DFT results

amorphous SiO2 with 4.1 OH per nm², reaction [C5H9O2]* + Ru(tmm)(CO)3 → [C5H9O2]Ru(tmm)(CO)2* + CO (Ru(tmm)(CO)3 = tricarbonyl(trimethylenemethane)ruthenium) at a full inhibitor layer of pivalic acid (bound by tBuCOOH + OH* → C5H9O2* + H2O; 2.8 per nm²), less one molecule per cell,, 1.45 nm² cell by r2SCAN+rVV10 (remark: an unconfirmed saddle; one patch of a glass that a learned potential made; the slab has a lower form) => atoms-in-molecules (AIM) charge of the reacting O atom at the transition state -1.24 e, atoms-in-molecules (AIM) charge of the reacting Ru atom at the transition state 0.87 e, atoms-in-molecules (AIM) charge of the reacting C atom at the transition state 1.16 e
amorphous Al2O3 with 7.2 OH per nm², reaction Mo(CO)6 → Mo(CO)5* + CO at a full inhibitor layer of acetylacetone (enol) (bound by Hacac + OH* → C5H7O2* + H2O; 3.6 per nm²), 1.11 nm² cell by r2SCAN+rVV10 (remark: a surface atom is drawn up, over an unknown barrier; an unconfirmed saddle; one patch of a glass that a learned potential made; the slab has a lower form) => atoms-in-molecules (AIM) charge of the reacting O atom at the transition state -1.40 e, atoms-in-molecules (AIM) charge of the reacting Mo atom at the transition state 1.47 e, atoms-in-molecules (AIM) charge of the reacting C atom at the transition state 1.14 e